Simulation summary

Formula; Space group; System; Theory; Remark; Result; measured
Rb3SbF6; R3; -; MS-PBEl; -; computed direct gap Eg,dir 4.778 eV; -
Rh5IrCe2B2; I4/mmm; -; optPBE-vdW; doubtful: it includes the strain energy of another functional's geometry; E_f -0.71 eV/atom; -
GaCsCl3; Pm-3m; -; LDA; without LO-TO splitting; highest-frequency Γ mode without LO–TO splitting 190 cm^-1; -
Cd3AsCl2Br; Pm; -; PBEsol; -; E_f -0.67 eV/atom; -
SnCd2Ag4GeS8; Pm; at 4.5 GPa; r2SCAN; -; direction-averaged hole mass mh (harmonic mean) 0.485 mₑ; -
TlNaAs; C2/m; -; r2SCAN; -; E_f -0.28 eV/atom; -
Cu2Ni3Co3Nb4; Pm; -1.6% biaxial strain in the (001) plane; r2SCAN+SOC; -; N(E) within ~0.4 eV of EF 1.136 states/eV per atom; -
chalcopyrite InAgSe2; I-42d; +1.6% uniaxial strain along [001]; B1WC; -; computed energy band gap 0.86 eV; unstrained InAgSe2 (chalcopyrite, I-42d): band gap 1.24 eV
Bi2NiSr3O9; P-3m1; -; revTPSS; doubtful: it includes the strain energy of another functional's geometry; E_f -1.71 eV/atom; -
Co2Cr; Cm; at 8 GPa; PET-OMat-S (machine-learned potential); -; V/N 10.4 Å³/atom; -
SnCdPb2S4; Cmmm; -; optB88-vdW; -; computed energy band gap 0.00 eV; -
AlMgCsP2; C2/m; -; PBEsol; -; minimum optical phonon frequency ω_min at the Γ point (imaginary modes negative) 38.53 cm^-1; -
cubic PbCsCl3; -; -3% biaxial strain in the (001) plane, other dimensions held; MACE-MPA-0 (machine-learned potential); -; "E(ε) − E(0) 13.32 meV atom⁻¹; average in-plane normal stress (+ tensile, − compressive) -2.039 GPa"; -
HgPb4S3Se2; I4/mmm; -; MGGAC; -; me* 0.28 mₑ; -
Ga2Cu2ZrHf; P-6m2; -1% uniaxial strain along [0001]; MACE-MPA-0 (machine-learned potential); -; V/N 16.3 Å³/atom; -
In3Ni5; Cmmm; -; N12; -; computed energy band gap 0.00 eV; -
Zr3TiO8; P-43m; -; MN15-L; doubtful; me* 2.70 mₑ; -
NiFe2Mn3; I4/mmm; -; PBEsol; -; E_f 0.12 eV/atom; -
Co2YbO4; P2/m; -; PET-OMat-S (machine-learned potential); -; "GH 51.80 GPa; VRH Young's modulus 138.0 GPa; max. Γ phonon freq. (computed cell) 613.1 cm^-1; Poisson's ratio (Voigt–Reuss–Hill average) 0.332; longitudinal acoustic velocity (polycrystalline average) 5.464 km/s; polycrystalline transverse sound velocity 2.739 km/s"; -
Pd4Ta; I4/m; -; RPA@r2SCAN; -; E_f -0.42 eV/atom; -
RuMnSi; Cm; -; r2SCAN; doubtful; E_f -0.46 eV/atom; -
Zn3SSeTe; Imm2; -; Stillinger-Weber (force field); -; incompressibility 86 GPa; -
Mn8Cr; I4/mmm; -; PBEsol; -; magnetization M 0.54 μB/atom; -
Pd8Ta; I4/mmm; -; r2SCAN; -; incompressibility 199 GPa; -